DFT results

- trigonal ZrGeC2 (P3m1, #156): PET-OMAD-S (machine-learned potential) lowest optical-branch frequency at the BZ center (negative for an imaginary mode) 106.3 cm⁻¹
- orthorhombic Ta4WMoAg2 (Amm2, #38), constrained to the Ta4WMoRu2 lattice: r²SCAN DOS within ~0.2 eV of E_F 0.718 states/eV per atom
- tetragonal TiRuCN (I-4m2, #119): SCAN DOS within ~0.2 eV of E_F 0.641 states/eV per atom
- tetragonal Zr2TiZn (P42/mmc, #131), constrained to the Zr2TiAu lattice: PBEsol DOS within ~0.2 eV of E_F 1.009 states/eV per atom
- orthorhombic Cu2CdGeS2Te2 (Fmm2, #42): optB88-vdW (remark: doubtful: it includes the strain energy of another functional's geometry) E_f -0.29 eV atom⁻¹
- trigonal Hf2P2Se (P-3m1, #164): HSE06 calculated minimum direct energy gap 0.974 eV
- K2SnSe3 (P-1): PBEsol lowest optical-branch frequency at the BZ center (negative for an imaginary mode) 35.52 cm⁻¹, mean high-frequency relative permittivity 4.825, isotropically averaged refractive index n(λ → ∞) 2.197
- Pd3Pt2AuIn6 (Immm): PBEsol density 12.55 g/cm3, mean nearest-neighbour (NN) spacing 2.807 Å, unit-cell edge length a 4.614 Å, unit-cell edge length b 6.649 Å, cell parameter along the c axis 13.76 Å, mean bond length at the Pt site for 8-fold coordination 2.816 Å